compound & space group & theory & calculated minimum direct energy gap [eV] \\
\hline
K2BrCl8 & P-1 & hybrid DFT (HSE06) & 0.93 \\